Computed values

Within r2SCAN, trigonal RuSi14H12 in No. 143 (non-spin-polarized) is found to have a density of 2.03 g/cm³ and a cohesive energy of 3.62 eV/atom.
Within r2SCAN, cubic Ca4Ru6O19 in No. 197 is found to have a density of 4.76 g/cm³, an energy above competing phases of 60 meV/atom and a cohesive energy of 5.17 eV/atom.
Within r2SCAN, monoclinic NaBa3Cu5Ag in No. 11 is found to have a density of 5.35 g/cm³, a cohesive energy of 2.93 eV/atom and a states at Fermi level of 0.403 per eV per atom.
Within r2SCAN, CdBON in R-3c is found to have a density of 5.91 g/cm³, an energy above competing phases of 182 meV/atom and a cohesive energy of 4.88 eV/atom.